(001)Si/SiO2 structure (model no. 4), Si atom (bonded to 4 O at 1.60 to 1.63 Å; 3.0 Å from the defect's centre; 5.7 Å into the amorphous SiO2 from the interface) at a Si dangling bond (backed by three O) (charge 0; spin moment 1 μB; 3.3 Å into the amorphous SiO2 from the interface) in a stack; PBEsol ΔSCF on HSE06 geometries (remark: atoms' shifts narrowly missed their lab check; one small model of the interface; the frozen core made Si's shifts 12% too large in test molecules); initial-state part of the Si 2p shift (relative to the same atom without the defect): 0.03 eV; final-state (screening) part of the Si 2p shift (relative to the same atom without the defect): -0.07 eV